First-principles data

r²SCAN+U run on Cr2YBaO8 [C2, #5] finished: yttrium electric field gradient (V_zz) = -9.39 ×10²¹ V/m², EFG asymmetry parameter η at the Y site = 0.16
r²SCAN+rVV10 run on CaPb4S5 [Immm] finished: b-axis hole mass m_h,b = 0.20 m_0, hole effective mass along the a axis = 0.23 m_0, m_h* along c = 0.40 m_0